Computed values

Within PBE, the Sn₃Se₂Te(112̄0) surface (P3̄m1) (d_slab = 4.4 Å) is found to have an E_vac − E_CBM of 3.62 eV.

A neutral Pd-on-Zn antisite in Ti2PdZn (P4/mmm) (under +2% of biaxial strain in the (001) plane, 32-atom cell, from the pure elements) was studied in SevenNet-l3i5 (machine-learned potential), where its ΔE_f equals -0.58 eV.

Within PBEsol, a 2D sheet of HfTi₂ZrSe₇Te is found to have a mean nearest-neighbour distance of 2.587 Å, a thickness excluding van der Waals radii of 3.510 Å, a unit-cell parameter a of 3.591 Å, a lattice constant b of 12.59 Å, a mean nearest-neighbour (NN) distance of hafnium for a coordination number of 6 of 2.639 Å and a mean nearest-neighbour (NN) distance of titanium for a coordination number of 6 of 2.579 Å.

Within LAK, the BaNCSCl(010) surface (P2₁/m) (d_slab = 4.6 Å) is found to have an E_vac − E_CBM of 2.13 eV.

the SrAl₄(100) surface (I4/mmm) (d_slab = 6.6 Å) was studied in MACE-MPA-0 (machine-learned potential), where its surface formation energy equals 0.85 J m-2.

the cadmium oxide(001) surface (Fm3̄m) (d_slab = 7.1 Å) was studied in RPBE, where its electronic DOS in a window of about ±0.2 eV centered on the Fermi energy equals 0.066 states/eV per atom.

Within SevenNet-l3i5 (machine-learned potential), a neutral O-site vacancy (VO) (site 2 of 3) in NaLiTaNbO₆ (C2) (relative to the pure elements, supercell of 30 atoms) is found to have a ΔE_f of 5.72 eV.

the zeta-Fe2N-type ditungsten carbide(010) surface (d_slab = 12.1 Å) was studied in RPBE, where its electronic DOS in a window of about ±0.2 eV centered on the Fermi energy equals 0.531 states/eV per atom.

Within PBE, TaSe2 (C2/m) is found to have an electronic DOS in a window of about ±0.2 eV centered on the Fermi energy of 0.415 states/eV per atom.

Ti2HfCN2 (P-3m1) was studied in LDA, where its unit-cell parameter a equals 3.067 Å, its unit-cell parameter c equals 7.411 Å, its calculated density equals 8.643 g/cm^3, its mean nearest-neighbour distance equals 2.149 Å and its smallest interatomic separation equals 2.120 Å.

Within PBEsol, a neutral N vacancy (next to 3 Sc and 3 Y) in YScGaN3 (P3m1) (24-atom cell) is found to have an average outward movement of the atoms coordinating the defect site of 0.052 Å and a maximum host-atom displacement Δr_max of 0.071 Å.

Within PBEsol, a neutral S vacancy in Ag2GaAlS4 (I-4) (32-atom cell, from the pure elements) is found to have a ΔE_f of 2.54 eV.

Nb₆GaGe (Pm3̄) was studied in r2SCAN+rVV10 (remark: doubtful: it includes the strain energy of another functional's geometry), where its mixing enthalpy with respect to Pm3̄n Nb₃Ge and Pm3̄n Nb₃Ga equals -0.196 meV atom⁻¹.

Substitutional Ta on the Hf site (TaHf) (14-fold site) in Hf₅Sb₄ (P6₃/mcm) (substitution level 1/20) was studied in PET-OMAD-S (machine-learned potential), where its substitution energy E_sub equals 1.07 eV.

Within LDA, a 2D sheet of Sb₈PTe₁₁ (remark: doubtful) is found to have a largest single-site spin moment (m_max) of 0.000 Bohr magnetons.

the CoFe(100) surface (Cmmm) (d_slab = 6.9 Å) was studied in SevenNet-0 (machine-learned potential), where its surface formation energy equals 2.64 J m-2.